Simulation summary

With r2SCAN+rVV10, we obtain for polar orthorhombic (Pca21) Hf<sub>0.5</sub>Zr<sub>0.5</sub>O<sub>2</sub> with Y on 6.25% of the cation sites and Cl on 3.12% of the anion sites (zero stress, one Hf<sub>15</sub>Zr<sub>15</sub>Y<sub>2</sub>O<sub>62</sub>Cl<sub>2</sub> special quasirandom structure (SQS)) an effective coordination number of Y of 6.8, an average bond distance of Y to its bonded neighbors of 2.286 Å, an effective coordination number of Hf of 6.6, an average bond distance of Hf to its bonded neighbors of 2.139 Å, an effective coordination number of Zr of 6.6 and an average bond distance of Zr to its bonded neighbors of 2.147 Å.
Calculations on co-substituted antipolar Pbca-Hf<sub>0.5</sub>Zr<sub>0.5</sub>O<sub>2</sub> with Y at a cation fraction of 3.12% and F at an anion fraction of 1.56% (zero stress, one Zr<sub>16</sub>Hf<sub>15</sub>YO<sub>63</sub>F special quasirandom structure (SQS)) with r2SCAN+rVV10 yield an effective coordination number of Y of 7.0, an average bond distance of Y to its bonded neighbors of 2.247 Å, an effective coordination number of Hf of 6.9, an average bond distance of Hf to its bonded neighbors of 2.135 Å, an effective coordination number of Zr of 6.8 and an average bond distance of Zr to its bonded neighbors of 2.149 Å.